Computed values

Within r²SCAN+rVV10, cubic zinc-blende Zn0.67Mg0.33O with Sc substituted on 8.33% of the cation sites and 4.17% of the cation sites left vacant for charge compensation (unstressed, disorder represented by a single Zn26Mg16Sc4O48 quasirandom cell) is found to have a volume per cation of 23.87 Å^3.

Within r2SCAN meta-GGA, V_O near the a-La2O3/a-HfO2 interface (1.2 Å into the amorphous La2O3 from interface 1, total charge +1, reaction: H in the O vacancy → the vacancy + H on a nearby anion) (remark: one path at one site in one model; an end point may not be fully relaxed; may include a change elsewhere in the stack; not checked against measurements) is found to have an activation barrier in the forward direction of 2.57 eV, a reverse activation energy of 0.16 eV and an energy of the final state relative to the initial state of 2.41 eV.

An O atom (bonded to 2 In and 1 Zn; 2.79 Å from the defect) at an O vacancy holding one H (charge -1; as H on metal; the missing O was bonded to 3 In and 1 Ga; nearest metals Ga at 1.6 Å, In at 1.8 Å, In at 2.3 Å, In at 2.7 Å and In at 3.4 Å) in amorphous multicomponent oxide with In, Ga and Zn cations in a mole ratio of 3:1:1 was studied in HSE06 on r²SCAN geometries (remark: such values missed their lab check; a learned potential made the glass; metals trap two of the electrons, and in HSE06 such forms are almost never as stable as charge +1), where its C_Q(¹⁷O) equals 5.90 MHz.

The Mo_{Zn} defect in ZnO (net charge +3, 1 unpaired e⁻, 1E20 defects/cc, free-carrier scattering omitted) was studied in r²SCAN + T-matrix and Boltzmann transport (remark: this method missed its lab check on dopants that give free carriers; leaves out scattering by the defect's spin or reorientation), where its mean phonon-defect scattering rate τ⁻¹ at 1.5 THz from the mass perturbation VM alone equals 0.26 ns⁻¹, its mean phonon-defect scattering rate τ⁻¹ at 2 THz from the mass perturbation VM alone equals 1.2 ns⁻¹, its mean phonon-defect scattering rate τ⁻¹ at 3 THz from the mass perturbation VM alone equals 11 ns⁻¹ and its mean phonon-defect scattering rate τ⁻¹ at 4 THz from the mass perturbation VM alone equals 9.2 ns⁻¹.